PBE gives Sr2MgWO6 (I4/m) (-3% biaxial strain in the (001) plane) a strain normal to the (001) plane of 2.684 %.
PBE gives the zirconium molybdenum titanium oxide ZrMoTi$_{2}$O$_{8}$ (C222) (remark: doubtful) a largest spin moment on one atom of 1.309 μB.
PBEsol predicts that ZnMgSSe (R3m) has a volume of 18 Å³ per atom.
LDA gives Sr3SO6 (Cmcm) (at 2 GPa) a lattice constant a of 10.41 Å, a lattice constant b of 10.98 Å, a lattice constant c of 5.777 Å, a density of 3.929 g/cm³, a mean distance to the nearest neighbour of 1.862 Å and a mean distance from the Sr site to its first shell of neighbours of 2.349 Å.